Calculated properties

According to r2SCAN+rVV10, an isolated slab with 6 metal-atom layers built from bulk ferroelectric Pca21 HfO$_{2}$ in the (100) orientation (polar axis: c, substitution: 3 O → 2 N, substitutions per face per cell: 1, cell area: 25 Å²) (remark: not checked against measurements; the k-mesh can miss a band edge) has an electron affinity (EA) based on the bulk conduction band edge, averaged over the top and bottom surfaces of 3.25 eV.
According to one-shot HSE06 on r2SCAN+rVV10 orbitals and geometries, an m-Hf$_{0.5}$Zr$_{0.5}$O$_{2}$ (001) slab in vacuum (P21/c, 6 cation layers) (cations ordered in alternating Hf and Zr planes, 3 H$_{2}$O per surface, in-plane cell area 27 Å²) (remark: not checked against measurements; some molecules are loosely bound and turn easily; sensitive to the arrangement of H; the k-mesh can miss a band edge) has an E$_{EA}$ from the bulk CB edge on the high-vacuum-level side of the film of 2.35 eV and a bulk-based EA of the surface with the lower E$_{vac}$ of 1.20 eV.